Compound	Symmetry	Method	Result
Fe6PtNi	P4/mmm	GGA-PBEsol	lattice constant a 3.907 Å; lattice constant c 6.185 Å; density 10.36 g/cm³; mean distance to the nearest neighbour 2.468 Å; shortest distance from Ni to its first shell of neighbours 2.443 Å; longest distance from Ni to its first shell of neighbours 2.443 Å
orthorhombic BaTi2V2O9	Pmmn	PBE+U	lattice constant a 3.817 Å; lattice constant b 14.61 Å; lattice constant c 6.377 Å